DFT results

We ran LDA on Li3SbS3 (R-3) (+2% biaxial strain in the (0001) plane) and found that its hole effective mass (harmonic mean over directions) is 0.968 m_e. When CdI2-type NiO2 (uniaxial strain ε = +0.8% along [1-100]) is calculated with MGGAC (remark: doubtful), the hole effective mass (harmonic mean over directions) is 2.068 m_e. We ran vdW-DF-cx on NiN4H6O4 (C2/m) (remark: doubtful) and found that its hole effective mass (harmonic mean over directions) is 6.155 m_e. We ran PBEsol on C6H12N4O8Ge (P-1) (remark: doubtful) and found that its hole effective mass (harmonic mean over directions) is 5.447 m_e. When Ge4SSe2Te (R3m, no. 160) is calculated with PBEsol (remark: doubtful: it relaxed to a cell whose proportions differ from the given one's by over 8%), the hole effective mass (harmonic mean over directions) is 0.160 m_e. We ran PBEsol on PbCdSe2 (P63mc, no. 186) (-4.5% [11-20] uniaxial strain, lateral dimensions fixed) and found that its hole effective mass (harmonic mean over directions) is 0.991 m_e, its strain energy is 10.70 meV per atom and its uniaxial tensile stress (negative in compression) is -2.452 GPa. We ran r2SCAN+D3(BJ) on Si2HCl5 (P21/c, no. 14) and found that its hole effective mass (harmonic mean over directions) is 2.904 m_e. When C12H6Te6 (C2/c, no. 15) is calculated with PBEsol+D3(BJ), the hole effective mass (harmonic mean over directions) is 0.919 m_e. When MoMnCl5 (C2/c) is calculated with PBEsol (remark: doubtful), the hole effective mass (harmonic mean over directions) is 1.713 m_e. We ran PBEsol on tetragonal WO3 (P4/ncc, no. 130) (uniaxial strain ε = +1.2% along [100]) (remark: doubtful) and found that its hole effective mass (harmonic mean over directions) is 1.661 m_e. When Pb3CdSe2Te2 (R-3m) (-1.5% biaxial strain in the (11-20) plane) is calculated with r2SCAN, the hole effective mass (harmonic mean over directions) is 0.338 m_e, the strain energy is 2.983 meV per atom and the avg. in-plane stress (+ = tension) is -1.046 GPa. When AgInSe2 (P42/m) (+1% uniaxial strain along [100], other dimensions held) is calculated with HLE17, the hole effective mass (harmonic mean over directions) is 1.734 m_e. When Ba2AgSbO6 (I4/m, no. 87) (uniaxial strain ε = -1.2% along [001]) is calculated with r2SCAN (remark: doubtful: two programs disagree under PBEsol), the hole effective mass (harmonic mean over directions) is 1.803 m_e. We ran r2SCAN on Pb3ZnS4 (P4/mmm) and found that its hole effective mass (harmonic mean over directions) is 0.167 m_e. We ran r2SCAN+D4 on C18H14N2S4 (P21/c, no. 14) (biaxial ε_∥ = -0.5%, (100) plane) (remark: doubtful) and found that its hole effective mass (harmonic mean over directions) is 4.396 m_e. We ran MS2 on Cs2SiH6 (Fm-3m, no. 225) and found that its hole effective mass (harmonic mean over directions) is 2.179 m_e. We ran r2SCAN on ScAl5B2N8 (P3m1, no. 156) and found that its hole effective mass (harmonic mean over directions) is 1.123 m_e. We ran rVV10 on C16H10HgN4O2 (P-1) and found that its hole effective mass (harmonic mean over directions) is 1.660 m_e, its Voigt–Reuss–Hill shear modulus is 7.47 GPa, its Young's modulus (Voigt–Reuss–Hill average) is 19.77 GPa and its Poisson's ratio (Hill) is 0.324. When CdAl2Te4 (P-42m, no. 111) is calculated with mBEEF (remark: doubtful), the hole effective mass (harmonic mean over directions) is 0.699 m_e. When Cd3Zn2Te4Se (Cm, no. 8) (under 1.5 GPa pressure) is calculated with SG4, the hole effective mass (harmonic mean over directions) is 0.157 m_e. When MgHg2Se3 (Cc) is calculated with WC (remark: doubtful: the gap is so narrow that the bands may be inverted), the hole effective mass (harmonic mean over directions) is 0.101 m_e. We ran r2SCAN on Ca2BiSbO6 (R-3, no. 148) (remark: doubtful) and found that its hole effective mass (harmonic mean over directions) is 1.701 m_e. We ran PBEsol on MgAlInSiO6 (R3) and found that its hole effective mass (harmonic mean over directions) is 2.014 m_e. When Al7PSb6 (I-4m2, no. 119) is calculated with PBEsol, the hole effective mass (harmonic mean over directions) is 0.190 m_e.